First-principles data

AlCTi2 MAX phase, germanium on the aluminum site (Ge(Al)), 12.5% Ge-doped by DFT-r2SCAN => mean density of states in a window of roughly ±0.4 eV centred on E_F 0.353 states/eV per atom
YCu2 in Imma, neutral Cu vacancy, 24-atom cell by DFT (LDA) => mean density of states in a window of roughly ±0.4 eV centred on E_F 0.635 states/eV per atom
tetragonal ordered Si2.5Ge0.5C in I-42m by DFT-PBEsol => mean density of states in a window of roughly ±0.4 eV centred on E_F 0.176 states/eV per atom
Co2SiO4 in I41/amd, Al substituting for Si, 1 in 4 by AM05 => mean density of states in a window of roughly ±0.4 eV centred on E_F 0.637 states/eV per atom, near-E_F spin polarization -93.19 %, net spin magnetic moment per cell 25 μ_B, maximum site-projected spin moment 2.649 μ_B
monoclinic PdPtTe4 in P2/m by DFT-PBEsol => mean density of states in a window of roughly ±0.4 eV centred on E_F 0.429 states/eV per atom
monoclinic Ge3Ti2Zn3 in C2/m, gallium on the zinc site (Ga(Zn)) (next to 2 Ge, 4 Ti and 6 Zn), 16.7% Ga-doped by DFT-PBE => mean density of states in a window of roughly ±0.4 eV centred on E_F 0.373 states/eV per atom
HfTi3Si8 in C2, Ga substituting for Si (next to 2 Si and 4 Ti), 1 in 24 by MS2 => mean density of states in a window of roughly ±0.4 eV centred on E_F 0.257 states/eV per atom
Fe3NiAs8 in P2/m by DFT-PBE => mean density of states in a window of roughly ±0.4 eV centred on E_F 0.350 states/eV per atom, near-E_F spin polarization 18.92 %, maximum site-projected spin moment 0.537 μ_B
tetragonal GeSiW in I4mm, bismuth on the germanium site (Bi(Ge)), 1-in-9 replacement by DFT-r2SCAN => mean density of states in a window of roughly ±0.4 eV centred on E_F 0.180 states/eV per atom
MgCu2-type V2Zr by DFT-r2SCAN (remark: doubtful) => mean density of states in a window of roughly ±0.4 eV centred on E_F 1.806 states/eV per atom
W2Ti2C3Si in P-3m1 by TPSS => mean density of states in a window of roughly ±0.4 eV centred on E_F 0.396 states/eV per atom
RhIr3O8 in P2/m, neutral O vacancy (site 2 of 4), 24-atom cell by DFT-PBE => mean density of states in a window of roughly ±0.4 eV centred on E_F 0.538 states/eV per atom
tetragonal Al8Pd4Th in I4/mmm, zinc on the palladium site (Zn(Pd)), 25% Zn-doped by DFT-PBEsol => mean density of states in a window of roughly ±0.4 eV centred on E_F 0.315 states/eV per atom
tetragonal AlRu in P4/mmm, neutral ruthenium on the aluminum site (Ru(Al)), 32-atom supercell at -2.4% (001) epitaxial strain by AM05 => mean density of states in a window of roughly ±0.4 eV centred on E_F 0.789 states/eV per atom
InAlSb2 in Pmm2, Hf substituting for In, 1 in 8 by DFT-PBE => mean density of states in a window of roughly ±0.4 eV centred on E_F 0.451 states/eV per atom
cubic B6La in Pm-3m, neutral lanthanum self-interstitial (La(i)), simulation box of 28 atoms by DFT-PBE => mean density of states in a window of roughly ±0.4 eV centred on E_F 0.193 states/eV per atom
Ag2As2S3Te3 in Cm by DFT-PBE => mean density of states in a window of roughly ±0.4 eV centred on E_F 0.306 states/eV per atom
YPtCu4 in F-43m, Ag substituting for Cu, 1 in 16 by DFT-PBE => mean density of states in a window of roughly ±0.4 eV centred on E_F 0.483 states/eV per atom
VMoCo2Si2 in P-4m2 by AM05 (remark: doubtful) => mean density of states in a window of roughly ±0.4 eV centred on E_F 0.734 states/eV per atom
Ga4N3P in P3m1 by r2SCAN+rVV10 => mean density of states in a window of roughly ±0.4 eV centred on E_F 0.046 states/eV per atom
cubic InLuNiZn in F-43m, copper on the zinc site (Cu(Zn)), 1-in-8 replacement by DFT-PBEsol => mean density of states in a window of roughly ±0.4 eV centred on E_F 0.457 states/eV per atom
Al2Cu in P-3m1, neutral Al vacancy, 27-atom cell by DFT-PBEsol => mean density of states in a window of roughly ±0.4 eV centred on E_F 0.322 states/eV per atom
orthorhombic LaLiP2Sn in Pmmm, hafnium on the lanthanum site (Hf(La)), 25% Hf-doped by WC => mean density of states in a window of roughly ±0.4 eV centred on E_F 0.347 states/eV per atom
trigonal C2SiTa in P3m1 by DFT-PBE => mean density of states in a window of roughly ±0.4 eV centred on E_F 0.258 states/eV per atom